Computed values

Formula	Symmetry	Theory	Result
Sr3Rh3P	C2/m	r²SCAN	closest Rh–P contact distance 2.28 Å; smallest rhodium–rhodium separation d_min 2.50 Å; closest Sr–Rh contact distance 2.92 Å
Bi2Pd2Ba	P2_1/m	r2SCAN+rVV10	closest Pd–Bi contact distance 2.74 Å; closest Ba–Pd contact distance 3.34 Å
AuCuNi	Cmcm	r²SCAN	closest Ni–Cu contact distance 2.54 Å; closest Ni–Au contact distance 2.60 Å
OsScBaO6	P312	r²SCAN	closest Os–O contact distance 1.88 Å; closest Sc–O contact distance 2.09 Å; closest Ba–O contact distance 2.70 Å
ZnRuBaH6	P312	r²SCAN	closest Ru–H contact distance 1.70 Å; closest Zn–H contact distance 1.88 Å; closest Ba–H contact distance 2.50 Å
Ga4YLa	P6/mmm	r²SCAN	smallest gallium–gallium separation d_min 2.44 Å; closest Y–Ga contact distance 3.19 Å; closest La–Ga contact distance 3.33 Å
Ga2Au4Ag	C2/m	r²SCAN	closest Au–Ga contact distance 2.57 Å; closest Ag–Au contact distance 2.87 Å
Co5Ge3	Cmmm	r²SCAN	closest Co–Ge contact distance 2.32 Å; smallest cobalt–cobalt separation d_min 2.48 Å
Fr2CrCl5·4H2O	C2/c	r2SCAN+U	closest O–H contact distance 0.98 Å; closest Cr–O contact distance 2.00 Å; closest H–Cl contact distance 2.06 Å; closest Cr–Cl contact distance 2.31 Å; closest Fr–Cl contact distance 3.57 Å
ZrSi	Pnma	r²SCAN	smallest silicon–silicon separation d_min 2.45 Å; closest Zr–Si contact distance 2.74 Å
RuY7S5	Cmc2_1	r²SCAN	closest Y–S contact distance 2.71 Å; closest Y–Ru contact distance 2.76 Å
OsAg3Br2F6	C2/m	r²SCAN	closest Os–F contact distance 1.89 Å; closest Ag–Br contact distance 2.58 Å